Computed values

crystal	symmetry	method	remark	energy relative to the composition-weighted average of Na<sub>2</sub>CdGeSe<sub>4</sub> and Na<sub>2</sub>CdGeS<sub>4</sub> in their I-42m forms [meV atom⁻¹]
Na2CdGeSeS3	Cm	hybrid DFT (HSE06)	doubtful: it includes the strain energy of another functional's geometry	3.076